Crystal  Method  Calculated fundamental band gap from G₀W₀ [eV]
aragonite-type SrCO3  G₀W₀@r²SCAN  8.20